Computed values

According to DFT-PBEsol, neutral antisite copper on the nickel sublattice (CuNi) (next to 3 Al, 3 Cu and 6 Ni) in Al4CuNi2 in R3m (28-atom supercell) has an electronic density of states near the Fermi level (within about 0.4 eV) of 0.440 states/eV per atom.
At the DFT (r2SCAN) level, a lanthanum-for-barium substitution (LaBa) in Ba2In3MgPd4 in C222 (substitution level 1/6) shows an electronic density of states near the Fermi level (within about 0.4 eV) of 0.537 states/eV per atom.
At the DFT-PBEsol level, As4HfSc7 in I-42m shows a V/N of 19.3 Å³/atom.
According to r2SCAN+D3(BJ), a lead-for-indium substitution (PbIn) (site 1 of 4) in ordered InSe0.75S0.25 in R3m (substitution level 1/16) has a substitution energy E_sub of 1.49 eV.
According to DFT-PBEsol, an aluminum-for-germanium substitution (AlGe) (site 2 of 4) in ordered Sn0.3125Ge0.25Si0.4375 in Pm (25% Al doping) has a calculated HOMO-LUMO energy gap ΔEHL of 0.000 eV.
According to DFT (r2SCAN), Ga4La3Pt4 in Immm has an electronic density of states near the Fermi level (within about 0.4 eV) of 0.673 states/eV per atom and a maximum phonon frequency at Γ (simulation cell) of 221.7 cm^-1.
At the DFT (r2SCAN) level, MgOs2Ti in Cmmm shows a V/N of 14.8 Å³/atom.
According to PBEsol+DMFT, MnNSc3 in R-3c has a highest long-lived on-site d-electron moment in the paramagnetic (PM) phase of 3.115 Bohr magnetons and a largest instantaneous d-shell moment m_inst of 3.352 Bohr magnetons.
According to DFT (r2SCAN), neutral antisite mercury on the cadmium sublattice (HgCd) in ordered Cd0.25Hg0.25Zn0.5S in I-4 (32-atom supercell) has an average outward breathing displacement of the defect's nearest neighbours of 0.020 angstrom and a maximum displacement of a host atom from its unrelaxed position of 0.021 angstrom.
According to PBEsol+DMFT, a neutral oxygen vacancy (VO) (next to 2 Ti and 1 W) in HfO8Ti2W in Cmmm (24-atom supercell) has a highest long-lived on-site d-electron moment in the paramagnetic (PM) phase of 0.065 Bohr magnetons and a largest instantaneous d-shell moment m_inst of 1.238 Bohr magnetons.
According to HSEsol, the (110) face of Cs2Ge2Hg3S8 in P-1 (slab thickness = 8.0 Å) has a calculated Eg (direct) of 2.933 eV.
According to DFT-PBEsol, the (100) face of AgAsIn2Se2 in I-4m2 (slab thickness = 4.3 Å) has a surface formation energy of 0.37 J/m^2.